Ba2Cu2STeSe in Cm by MS2 (remark: doubtful: it includes the strain energy of another functional's geometry) -> alloy formation enthalpy from the C2/m parent compounds Ba2Cu2SSe2 and Ba2Cu2STe2 6.560 meV per atom